monoclinic Ce₄B₄I₅ in C2/m by r²SCAN+rVV10 -> E_hull 0.0 meV atom⁻¹, cohesive energy per atom 5.04 eV atom⁻¹, ρ 5.18 g/cc, formation enthalpy with spin-orbit coupling -1.193 eV atom⁻¹